Computed values

Calculations on mercury substituting for silver (Hg_Ag) in Rb2AgFeF6 in Fm-3m (substitution level 1/4) with HSE06 (remark: not the ground state; doubtful) yield a calculated width of the largest electronic gap close to E_F of 1.288 eV and a total spin magnetic moment of the cell of 19 Bohr magnetons.
Calculations on a neutral potassium vacancy defect (Vac_K) in CsK2RhO2 in I4/mmm (pure-element reservoirs, 30-atom supercell) with r2SCAN yield a defect formation energy of 2.02 eV.
Calculations on a neutral Bi-on-Te antisite (site 3 of 5) in a sheet of BiSb3SeTe5 (20-atom cell) with r2SCAN yield a calculated width of the largest electronic gap close to E_F of 0.790 eV and a calculated E_gap (HOMO-LUMO) of 0.000 eV.
Calculations on KCo2Se2 in I4/mmm with HSE06 (remark: doubtful: it relaxed to a cell whose proportions differ from the given one's by over 8%) yield a magnetic moment of 1.00 μB per atom.